Computed values

[DFT (PBEsol)] Rh4Ga3Ge [P4/mmm]: energy of formation = -0.62 eV/atom